Formula	Case	Theory	Remark	Standard deviation of the complete electron paramagnetic resonance line shape from hyperfine coupling to indium, gallium and hydrogen nuclei [mT]	Standard deviation σ of the entire In, Ga and H hyperfine pattern in ESR after removing the nucleus with the largest contribution [mT]	Spin participation ratio (as a fraction of a cell of about 170 atoms)
a-InGaZnO4 obtained at a quenching rate of 3 K ps⁻¹	O vacancy holding one H (charge 0; as H on metal; the missing O was bonded to 2 In, 1 Ga and 1 Zn; nearest metals Zn at 1.9 Å, Ga at 1.9 Å, In at 2.0 Å, In at 2.4 Å and Zn at 3.2 Å)	r2SCAN meta-GGA	not checked against measurements; a learned potential made the glass; it may ionize in a larger cell; this form is never the stable one in HSE06	165.0	53.0	0.053